DFT results

NiCl2(10-14), reaction Ni* + 2 Cl* + CO(g) → Ni vacancy + NiCl2(CO)(g) at a top Ni atom (originally bonded to 5 Cl), 1.44 nm^2 surface supercell; r2SCAN+rVV10 (remark: not checked against measurements; another spin state is close in energy); overall energy of reaction per atom etched 2.54 eV
bulk LaF3 crystal (P-3c1), etch reaction LaF3(s) + CO(g) → LaF3(CO)(g); r2SCAN+rVV10; overall energy of reaction per atom etched 4.25 eV
amorphous ZrF4, reaction Zr* + 4 F* + 2 Hacac(g) → Zr vacancy + ZrF2(acac)2(g) + 2 HF(g) at a top Zr atom (originally bonded to 6 F), 1.39 nm² cell; r2SCAN+rVV10 (remark: this method missed its lab check on which materials etch; one site of one small amorphous model); overall energy of reaction per atom etched 2.54 eV
bulk LiF crystal (Fm-3m), etch reaction LiF(s) + CH3CN(g) → LiF(CH3CN)(g); RPBE//r2SCAN+rVV10 (remark: only r2SCAN+rVV10 has a lab check's verdict); overall energy of reaction per atom etched 1.53 eV
GaF3(01-12) surface at a six-coordinate site, reaction Ga* + 3 F* + Sn(acac)2(g) → Ga vacancy + GaF2(acac)(g) + SnF(acac)(g) at a top Ga atom (originally bonded to 6 F), 2.01 nm^2 surface supercell; rev-vdW-DF2//r2SCAN+rVV10 (remark: r2SCAN+rVV10 missed its lab check on which materials etch); overall energy of reaction per atom etched 2.45 eV
bare wurtzite ZnO(10-10), reaction Zn* + 2 HCl(g) + NMe3(g) → Zn vacancy holding 2 H + ZnCl2(NMe3)(g) at a top Zn atom (originally bonded to 3 O), 1.34 nm² cell; rev-vdW-DF2//r2SCAN+rVV10 (remark: not checked against measurements); overall energy of reaction per atom etched -2.21 eV
bulk In2O3 crystal (Ia-3), etch reaction 1/2 In2O3(s) + 3 HCl(g) + 2 pyridine(g) → InCl3(py)2(g) + 1.5 H2O(g) (py = pyridine); RPBE//r2SCAN+rVV10 (remark: only r2SCAN+rVV10 has a lab check's verdict); overall energy of reaction per atom etched -2.57 eV
surface-fluorinated monoclinic ZrO2(-111) (F coverage: 18.0 atoms/nm²), reaction Zr* + 4 F* + 3 CH3OH(g) → Zr vacancy + ZrF(OCH3)3(g) + 3 HF(g) at a top Zr atom (originally bonded to already come out onto the surface, 6.4 Å from its site, and has 6 F), 1.33 nm² supercell with the surface rebuilt; r2SCAN+rVV10 (remark: this method missed its lab check on which materials etch; the surface has many rebuilt forms, and lower ones may exist; the surface is metastable, as it has a lower form); overall energy of reaction per atom etched 3.89 eV